vdW-DF-C09 gives the (100) facet of orthorhombic PtNi2 (Immm) (slab thickness = 4.0 Å) a calculated energy band gap of 0.00 eV. LAK predicts that the (010) facet of orthorhombic GaAl2Sb3 (Imm2) (slab thickness = 6.5 Å) has a calculated energy band gap of 0.40 eV. DFT-PBEsol gives NaMnH4 (Cmmm) a calculated energy band gap of 0.00 eV. DFT-HSE06 predicts that rhombohedral GeS (R3m) has a calculated energy band gap of 0.43 eV. Experimentally, GeS (orthorhombic) has a band gap of 1.6 eV (indirect).